Simulation summary

Within DFT (r2SCAN), hexagonal NaBC (P-6m2, #187) is found to have a hole mass (harmonic mean over directions) of 0.363 m_e, a shear modulus (Hill average) of 117.3 GPa, a Young's modulus (Hill average) of 276.8 GPa, an elastic constant C11 of 507.0 GPa and an elastic constant C12 of 71.67 GPa.

hexagonal LiVTe₂ (P6₃/mmc, #194) (-1% equibiaxial strain in (0001)) was studied in B1WC, where its volume equals 20.3 Å³/atom.

Within PET-OMat-S (machine-learned potential), LaNiAl2 (Cmcm) is found to have a shear modulus (Hill average) of 37.74 GPa, a Young's modulus (Hill average) of 97.32 GPa, a Poisson's ratio (Hill average) of 0.289, a longitudinal speed of sound in a polycrystal of 4.914 km/s, a transverse speed of sound in a polycrystal of 2.676 km/s and an elastic Debye temperature of 328.4 K.

MnCo2Ga3 (P4/mmm) (-2.4% biaxial strain in the (110) plane) was studied in DFT-PBEsol (remark: without LO-TO splitting), where its highest zone-center phonon frequency equals 282 cm-1.

Within DFT (r2SCAN), orthorhombic SrCaTi₂O₆ (Imm2, #44) is found to have a highest zone-centre vibration of the computed cell of 829.3 cm⁻¹.

tetragonal Mg₂PtAg (P4/mmm, #123) was studied in DFT (r2SCAN), where its volume equals 16.5 Å³/atom.

Within LAK, tetragonal BSi₂Sb (I-42d, #122) (remark: doubtful: it includes the strain energy of another functional's geometry) is found to have a formation energy of 0.19 eV/atom.

orthorhombic CdPb₂S₃ (Immm, #71) (-1.6% equibiaxial strain in (001)) was studied in WC, where its energy relative to the unstrained cell equals 4.720 meV/atom and its mean in-plane stress, positive in tension equals -1.995 GPa.

Within DFT-PBEsol, rhombohedral CsNdO₂ (R-3m, #166) (at a pressure of 2 GPa) (remark: doubtful: the run may have ended in a false, metastable or unconverged electronic or spin state; without LO-TO splitting) is found to have a highest zone-center phonon frequency of 422 cm-1.

Within DFT (r2SCAN), monoclinic SrHfV₂O₈ (C2/m, #12) (-0.75% uniaxial strain parallel to [001]) is found to have a calculated band gap of 3.46 eV.

tetragonal TiTaGe (I4/mmm, #139) was studied in AM05, where its density of states within about 0.2 eV of the Fermi level equals 0.551 states/eV per atom.

trigonal InAl₄BP₆ (P3m1, #156) was studied in DFT-PBEsol, where its volume equals 19.8 Å³/atom.